{"compound": "NbZrSi2", "space_group": "No. 47", "method": "DFT (PBEsol)", "density of states within about 0.2 eV of the Fermi level [states/eV per atom]": 0.570, "mean Fermi velocity [10⁵ m/s]": 5.162}
{"compound": "Hf2VCN2", "space_group": "Imm2", "system": "-3% biaxial strain in the (010) plane", "method": "r2SCAN meta-GGA", "remark": "not the ground state; doubtful", "density of states within about 0.2 eV of the Fermi level [states/eV per atom]": 0.467, "energy relative to the unstrained cell [meV/atom]": 41.16, "mean in-plane stress, positive in tension [GPa]": -21.77}
{"compound": "IrO2", "space_group": "P42/mnm", "system": "+2% uniaxial strain along [001], other dimensions held", "method": "DFT (PBE)", "density of states within about 0.2 eV of the Fermi level [states/eV per atom]": 0.533, "energy relative to the unstrained cell [meV/atom]": 7.892, "uniaxial stress, positive in tension [GPa]": 11.76}
{"compound": "ordered Sn0.5Ge0.125Si0.375", "space_group": "No. 160", "system": "+1% biaxial strain parallel to (0001)", "method": "DFT (PBEsol)", "density of states within about 0.2 eV of the Fermi level [states/eV per atom]": 0.179, "energy relative to the unstrained cell [meV/atom]": 1.446, "mean in-plane stress, positive in tension [GPa]": 0.912}